DFT results

melt-quenched amorphous InGaZnO4 (quench rate 270 K/ps), O atom (bonded to 2 In and 1 Ga; to 3 In and 1 Ga without the defect; 3.57 Å from the defect) at an O vacancy (charge 0; the missing O was bonded to 1 In, 1 Ga and 1 Zn; nearest metals Zn at 1.3 Å, Ga at 2.0 Å, In at 2.4 Å, Ga at 3.2 Å and Ga at 3.5 Å)
functional: r2SCAN
remark: such values missed their lab check; a learned potential made the glass
¹⁷O QCC (C_Q): 4.71 MHz
EFG asymmetry parameter η: 0.19